Calculated properties

amorphous In-Ga-Zn oxide (In:Ga:Zn = 4:2:3), In atom (bonded to 6 O; 3.56 Å from the defect) at interstitial H (charge -1; as H on metal; nearest metals In at 1.8 Å, Zn at 1.8 Å, Ga at 2.8 Å, In at 2.9 Å and Zn at 3.0 Å)
functional: LAK on r2SCAN geometries
remark: such values missed their lab check, which had only other elements; a learned potential made the glass; usually not the lowest form at this charge
¹¹⁵In quadrupolar coupling constant C_Q: -164 MHz

amorphous 3:1:2 indium-gallium-zinc oxide, In atom (bonded to 5 O; 3.96 Å from the defect) at interstitial H (charge -1; as a hydroxyl; nearest metals In at 2.7 Å, In at 2.8 Å, In at 2.8 Å, Ga at 2.9 Å and Zn at 3.3 Å)
functional: DFT (r2SCAN)
remark: such values missed their lab check, which had only other elements; a learned potential made the glass; it may ionize in a larger cell; metals trap two of the electrons, and in HSE06 such forms are almost never as stable as charge +1
¹¹⁵In quadrupolar coupling constant C_Q: 265 MHz
asymmetry parameter η of the electric field gradient tensor: 0.32

a-InZnO (In:Zn = 5:1), In atom (bonded to 6 O at 2.15 to 2.25 Å), pristine structure from quench run 2
functional: HSE06 on r2SCAN geometries
remark: such values missed their lab check, which had only other elements; a learned potential made the glass
¹¹⁵In quadrupolar coupling constant C_Q: 131 MHz

a-InZnO (In:Zn = 1:5), In atom (bonded to 6 O at 2.13 to 2.35 Å), pristine structure from quench run 2
functional: LAK on r2SCAN geometries
remark: such values missed their lab check, which had only other elements; a learned potential made the glass
¹¹⁵In quadrupolar coupling constant C_Q: -180 MHz

low-density amorphous structure of InGaZnO4 at 5.24 grams per cubic centimetre, In atom (bonded to 5 O at 2.09 to 2.17 Å), pristine structure from quench run 3
functional: DFT (r2SCAN)
remark: such values missed their lab check, which had only other elements; a learned potential made the glass
¹¹⁵In quadrupolar coupling constant C_Q: 249 MHz
asymmetry parameter η of the electric field gradient tensor: 0.26

amorphous 2:1:3 indium-gallium-zinc oxide, In atom (bonded to 6 O; to 5 O without the defect; 3.40 Å from the defect) at an O vacancy holding two H (charge 0; as two H on metals; the missing O was bonded to 1 In, 1 Ga and 2 Zn; nearest metals Ga at 1.9 Å, Zn at 2.1 Å, Zn at 2.1 Å, In at 2.4 Å and Zn at 3.3 Å)
functional: HSE06 on r2SCAN geometries
remark: such values missed their lab check, which had only other elements; a learned potential made the glass
¹¹⁵In quadrupolar coupling constant C_Q: 416 MHz

amorphous 4:1:1 indium-gallium-zinc oxide, In atom (bonded to 5 O and 1 H; to 6 O without the defect; 2.00 Å from the defect) at an O vacancy holding two H (charge 0; as two H on metals; the missing O was bonded to 3 In and 1 Zn; nearest metals In at 2.1 Å, In at 2.1 Å, In at 2.1 Å, In at 3.3 Å and In at 3.8 Å)
functional: LAK on r2SCAN geometries
remark: such values missed their lab check, which had only other elements; a learned potential made the glass; includes a lasting rearrangement of the glass
¹¹⁵In quadrupolar coupling constant C_Q: -116 MHz

amorphous 3:1:1 indium-gallium-zinc oxide, In atom (bonded to 7 O; 2.77 Å from the defect) at interstitial H (charge +1; as a hydroxyl; nearest metals In at 2.4 Å, In at 2.8 Å, Zn at 2.8 Å, In at 2.8 Å and In at 2.9 Å)
functional: LAK on r2SCAN geometries
remark: such values missed their lab check, which had only other elements; a learned potential made the glass
¹¹⁵In quadrupolar coupling constant C_Q: -206 MHz

amorphous 2:3:1 indium-gallium-zinc oxide, In atom (bonded to 6 O; 3.40 Å from the defect) at an O vacancy (charge +2; the missing O was bonded to 1 In and 2 Ga; nearest metals In at 2.2 Å, Ga at 2.2 Å, Ga at 2.3 Å, In at 3.4 Å and Zn at 3.4 Å)
functional: DFT (r2SCAN)
remark: such values missed their lab check, which had only other elements; a learned potential made the glass
¹¹⁵In quadrupolar coupling constant C_Q: -246 MHz
asymmetry parameter η of the electric field gradient tensor: 0.70

amorphous 2:1:1 indium-gallium-zinc oxide, In atom (bonded to 6 O; to 5 O without the defect; 2.89 Å from the defect) at interstitial H (charge -1; as H on metal; nearest metals In at 1.9 Å, In at 1.9 Å, In at 2.9 Å, Zn at 3.3 Å and Ga at 3.4 Å)
functional: HSE06 on r2SCAN geometries
remark: such values missed their lab check, which had only other elements; a learned potential made the glass; usually not the lowest form at this charge
¹¹⁵In quadrupolar coupling constant C_Q: 279 MHz

a-InGaO (In:Ga = 1:5), In atom (bonded to 6 O at 2.04 to 2.32 Å), pristine structure from quench run 2
functional: HSE06 on r2SCAN geometries
remark: such values missed their lab check, which had only other elements; a learned potential made the glass
¹¹⁵In quadrupolar coupling constant C_Q: 210 MHz

amorphous 2:1:2 indium-gallium-zinc oxide, In atom (bonded to 5 O at 2.09 to 2.22 Å), pristine structure from quench run 1
functional: DFT (r2SCAN)
remark: such values missed their lab check, which had only other elements; a learned potential made the glass
¹¹⁵In quadrupolar coupling constant C_Q: 183 MHz
asymmetry parameter η of the electric field gradient tensor: 0.82

amorphous In-Ga-Zn oxide (In:Ga:Zn = 5:1:3), In atom (bonded to 6 O at 2.15 to 2.23 Å), defect-free, quenched sample 1
functional: HSE06 on r2SCAN geometries
remark: such values missed their lab check, which had only other elements; a learned potential made the glass
¹¹⁵In quadrupolar coupling constant C_Q: -85 MHz

a-InZnO (In:Zn = 1:2), In atom (bonded to 6 O at 2.08 to 2.37 Å), pristine structure from quench run 2
functional: DFT (r2SCAN)
remark: such values missed their lab check, which had only other elements; a learned potential made the glass
¹¹⁵In quadrupolar coupling constant C_Q: 255 MHz
asymmetry parameter η of the electric field gradient tensor: 0.80

a-InZnO (In:Zn = 1:1), In atom (bonded to 5 O; to 6 O without the defect; 2.69 Å from the defect) at an O vacancy (charge 0; the missing O was bonded to 3 In and 1 Zn; nearest metals Zn at 1.8 Å, In at 2.0 Å, In at 2.5 Å, In at 2.7 Å and Zn at 2.8 Å)
functional: DFT (r2SCAN)
remark: such values missed their lab check, which had only other elements; a learned potential made the glass; the sign means little, as η is near 1
¹¹⁵In quadrupolar coupling constant C_Q: 214 MHz
asymmetry parameter η of the electric field gradient tensor: 0.92

a-InGaO (In:Ga = 3:1), In atom (bonded to 5 O; 3.74 Å from the defect) at an O vacancy (charge 0; the missing O was bonded to 2 In and 1 Ga; nearest metals Ga at 1.6 Å, In at 2.2 Å, In at 2.6 Å, Ga at 3.0 Å and In at 3.6 Å)
functional: HSE06 on r2SCAN geometries
remark: such values missed their lab check, which had only other elements; a learned potential made the glass; the sign means little, as η is near 1
¹¹⁵In quadrupolar coupling constant C_Q: -352 MHz

amorphous 1:1:4 indium-gallium-zinc oxide, In atom (bonded to 5 O; 3.86 Å from the defect) at interstitial H (charge +1; as a hydroxyl; nearest metals Zn at 2.3 Å, Ga at 2.5 Å, Zn at 2.5 Å, In at 2.6 Å and Zn at 2.9 Å)
functional: DFT (r2SCAN)
remark: such values missed their lab check, which had only other elements; a learned potential made the glass; includes a lasting rearrangement of the glass
¹¹⁵In quadrupolar coupling constant C_Q: 123 MHz
asymmetry parameter η of the electric field gradient tensor: 0.70

amorphous In2O3, In atom (bonded to 6 O at 2.12 to 2.25 Å), defect-free, quenched sample 1
functional: r2SCAN with semicore states
remark: such values missed their lab check, which had only other elements; a learned potential made the glass; the sign means little, as η is near 1
¹¹⁵In quadrupolar coupling constant C_Q: 139 MHz

amorphous 5:1:6 indium-gallium-zinc oxide, In atom (bonded to 6 O; 2.88 Å from the defect) at interstitial H (charge +1; as a hydroxyl; nearest metals Zn at 2.4 Å, Zn at 2.6 Å, In at 2.7 Å, In at 2.9 Å and Zn at 3.0 Å)
functional: DFT (r2SCAN)
remark: such values missed their lab check, which had only other elements; a learned potential made the glass
¹¹⁵In quadrupolar coupling constant C_Q: 186 MHz
asymmetry parameter η of the electric field gradient tensor: 0.29

a-InGaO (In:Ga = 2:1), In atom (bonded to 6 O at 2.12 to 2.45 Å), pristine structure from quench run 1
functional: r2SCAN with semicore states
remark: such values missed their lab check, which had only other elements; a learned potential made the glass
¹¹⁵In quadrupolar coupling constant C_Q: 266 MHz

amorphous 2:2:1 indium-gallium-zinc oxide, In atom (bonded to 5 O at 2.09 to 2.23 Å) (the lower in coupling of 2 such), pristine structure from quench run 5
functional: HSE06 on r2SCAN geometries
remark: such values missed their lab check, which had only other elements; a learned potential made the glass; the sign means little, as η is near 1
¹¹⁵In quadrupolar coupling constant C_Q: 180 MHz

a-InGaO (In:Ga = 1:1), In atom (bonded to 6 O; 3.08 Å from the defect) at interstitial H (charge +1; as a hydroxyl; nearest metals Ga at 2.4 Å, In at 2.7 Å, Ga at 3.0 Å, Ga at 3.0 Å and In at 3.1 Å)
functional: HSE06 on r2SCAN geometries
remark: such values missed their lab check, which had only other elements; a learned potential made the glass
¹¹⁵In quadrupolar coupling constant C_Q: 184 MHz